{"compound": "Si(100)-(2×1), with one H on each dimer atom", "system": "reaction Si-H* + MoO2(acac)2 → Si-MoO2(acac)* + Hacac (MoO2(acac)2 = bis(acetylacetonato)dioxomolybdenum), 2.36 nm² cell, gas at 10 Pa", "method": "transition-state theory on ωB97M-V//r2SCAN+rVV10", "remark": "r2SCAN+rVV10 missed its lab check on sticking probabilities; with estimated vibrations", "log10 of the first-order rate constant for reaction of the adsorbed species, in s⁻¹, at 250 °C": -11.0}
{"compound": "bare W(110)", "system": "reaction MoO2(acac)2 → C10H13MoO6* + H* (by C-H scission; MoO2(acac)2 = bis(acetylacetonato)dioxomolybdenum) at a full inhibitor layer of butanethiol (bound by BuSH → C4H9S* + ½ H2; 6.1 per nm²), 1.48 nm² cell, gas at 10 Pa", "method": "transition-state theory on rev-vdW-DF2//r2SCAN+rVV10", "remark": "not checked against measurements; from a constrained structure, not a true saddle; with estimated vibrations", "log10 of the first-order rate constant for reaction of the adsorbed species, in s⁻¹, at 250 °C": -52.2}